rVV10 gives 2H graphite (carbon) ((0001)-plane biaxial strain: +1%) (remark: doubtful) a lowest zone-center optical phonon frequency (negative if imaginary) of -48.11 cm^-1. DFT-PBEsol predicts that Pd3IrPt2Ge3 in Pm ((010) plane strained biaxially by +3%, remaining dimensions unchanged) (remark: doubtful) has a strain energy per atom of 33.27 meV atom⁻¹. DFT-r2SCAN predicts that MnGeO3 in R3c (remark: not the ground state) has a total magnetic moment per atom of 1.00 Bohr magnetons per atom. Stillinger-Weber (force field) predicts that ZnCdSeTe in Pmm2 (-1% uniaxial strain along [010]) has a strain energy per atom of 0.555 meV atom⁻¹ and a σ_uniaxial (tensile > 0) of -0.638 GPa.